First-principles data

Formula & Space group & Case & measured & Theory & Remark & Result \\
\hline
HfCuSi & Pnma & gap: HSE06, wavelength: 248, period: 100, width: 30, height: 150 & - & r2SCAN, with independent particles & - & film n at 248 nm 2.48; film k at 248 nm 2.22 \\
MgBeSe2 & I-42d & - & - & r²SCAN & - & total magnetic moment per atom 0.00 μ_B/atom \\
SrSb2Te8Se2 & C2221 & - & - & an independent-particle absorption spectrum (r2SCAN, shifted to HSE06's gap) & by direct transitions alone, 0.14 eV above the indirect gap & E(α = 1 μm⁻¹) 1.10 eV \\
LiCo4GaO8 & P63mc & - & - & r2SCAN+U & - & Γ_4ph/Γ_total of heat-carrying phonons at 300 K (r2SCAN+U, BTE) 1.7 % \\
SrC3Br & P21/m & - & - & r²SCAN & - & formation energy -0.77 eV/atom \\
PbCO3 & R3m & - & PbCO3 (cerussite, Pnma): formation enthalpy -167.2 kcal/mol & rev-vdW-DF2 & - & formation energy -1.47 eV/atom \\
Na2TaH6 & P-62m & - & - & r²SCAN & - & phonon-limited resistivity at 300 K along the most conductive direction (r2SCAN) 48.15 μΩ·cm \\
ZrMnB4 & P6/mmm & - & - & r²SCAN & - & formation energy -0.67 eV/atom \\
CsRbInSb2 & Cmcm & - & - & r2SCAN+rVV10 & - & volume per atom 41.7 Å³ per atom \\
V3NiB5 & Cmcm & - & - & r²SCAN & - & electrical resistivity of a square nanowire 8 nm wide at 300 K (r2SCAN) 30.9 μΩ·cm \\
Fe2O3 & C2/m & - & Fe2O3 (trigonal, R-3c): formation enthalpy -822.2 kJ/mol (293 K) & r2SCAN+U & - & formation energy -1.66 eV/atom \\
ZnNiO3 & R-3 & temperature: 300 & - & Boltzmann equation in PET-MAD, on a structure that the potential relaxed and DFT didn't & - & ratio of coherences' conductivity κ_C to total lattice thermal conductivity at 300 K (Boltzmann equation, machine-learned force field) 2.67 %; proportion of heat-carrying phonon scattering due to 4-phonon interactions at 300 K (Peierls-Boltzmann equation, machine-learning force field) 8.8 %; phonon mean free path at 50% cumulative lattice thermal conductivity at 300 K (BTE, machine-learning potential) 41.0 nm; a-axis lattice thermal conductivity at 300 K (BTE, machine-learned potential) 11.76 W/m-K; bb component of the lattice thermal conductivity tensor at 300 K (BTE with MLIP force constants) 11.76 W/m-K; MLIP-based BTE lattice thermal conductivity along c at 300 K 8.16 W/m-K \\
(001)-oriented YMg3Rh surface & P21/m & - & - & r²SCAN & - & work function 3.75 eV \\
Ge5Te6 & R-3m & - & - & r2SCAN+rVV10 & - & calculated energy band gap 0.00 eV \\
PbAs2Te4 & P21/m & carriers: holes, per-atom: 0.05 & - & r²SCAN & - & r2SCAN superconducting transition temperature at a doping of 0.05 holes per atom 1.6 K; superconducting T_c from an anisotropic r2SCAN calculation at a hole concentration of 0.05 per atom 1.7 K; λ (r2SCAN, 0.05 holes/atom) 0.59; r2SCAN ω_ln for hole doping of 0.05 per atom 7.1 meV \\
AuHgIn & R-3m & - & - & r²SCAN & - & bulk modulus B 64 GPa \\
(0001)-oriented Ti2Nb surface & P6/mmm & - & - & r²SCAN & - & surface energy γ 2.18 J m-2 \\
MgBeSiO4 & Pnma & - & - & r²SCAN & - & mass per unit volume 3.02 g cm⁻³; formation energy with respect to competing phases 162 meV per atom; cohesive energy per atom 5.95 eV/atom \\
suanite (Mg2B2O5) & - & - & - & r²SCAN & - & optical dielectric constant 2.69; wavenumber of the softest optical phonon 103 cm^-1; highest phonon frequency at Γ with the non-analytical term correction 1571 cm^-1; polar coupling factor 1/ε(∞) − 1/ε(0) 0.223 \\
(201)-oriented In4GaN5 surface & P42/mnm & - & - & r2SCAN+rVV10 & - & surface energy γ 1.40 J m-2 \\
PtSnO4 & P2/m & - & - & r²SCAN & - & formation energy -1.17 eV/atom \\
(111)-oriented FeCo2Ni3Pt3 surface & C2 & - & - & r²SCAN & - & surface energy γ 2.21 J m-2 \\
LiCd2AlTe4 & Pmn21 & - & - & r²SCAN & - & ε_∞ (r2SCAN) 6.37 \\
RuOs3B4 & P-6m2 & - & - & HSE & - & volume per atom 10.1 Å³ per atom \\
(10-11)-oriented Zr4CN3 surface & P-3m1 & - & - & r²SCAN & - & surface energy γ 2.21 J m-2 \\
WTe5 & Cmcm & - & - & vdW-DF-cx & - & total magnetic moment per atom 0.00 μ_B/atom \\
Sm2Zr3O9 & C2 & - & - & r²SCAN & - & optical dielectric constant 4.55; frequency of the softest optical mode at the Brillouin-zone center 68 cm^-1; highest phonon frequency at Γ with the non-analytical term correction 711 cm^-1; average polar-mode frequency ⟨ω⟩ 132 cm^-1 \\
La2Si2As2P3H & P21 & - & - & r²SCAN & - & lattice thermal conductivity along the a axis at 300 K from the Boltzmann transport equation with r2SCAN 4.17 W/m-K; r2SCAN lattice thermal conductivity κ_L in the b direction at 300 K from the phonon Boltzmann equation 6.29 W/m-K; c-axis lattice thermal conductivity at 300 K from the Boltzmann transport equation with r2SCAN 2.37 W/m-K; phonon MFP at 50% of cumulative κ_L at 300 K from the Boltzmann transport equation with r2SCAN 35.6 nm; κ_L (avg., isotopically pure, 300 K, r2SCAN-BTE) 4.29 W/m-K; four-phonon scattering fraction for heat-carrying modes at 300 K from the Boltzmann transport equation with r2SCAN 4.6 % \\
Ge4NbWN8 & Pmma & - & - & r²SCAN & - & volume per atom 11.6 Å³ per atom \\
ScAl5C4O & R3m & - & - & HSE & - & N_v*K* (electrons, HSE06) 4; HSE06 electron effective mass along the lightest direction 0.32 m0; m_e* (HSE06, heaviest direction) 1.07 m0; smallest HSE06 direct gap between the first and second conduction bands near the band edge 0.59 eV; assured electron complexity factor (HSE06) 4; assured m*_DOS,e (HSE06) 1.04 m0 \\
MgV2S4 & Pnnm & - & - & r2SCAN+rVV10 with independent particles and HSE06's gap, where absorption reaches 1 per μm & by direct transitions alone, 0.04 eV above the indirect gap & E(α = 1 μm⁻¹) 1.44 eV \\
(110)-oriented ZnAl2SiN4 surface & P-42m & - & - & r²SCAN & - & surface energy γ 2.29 J m-2 \\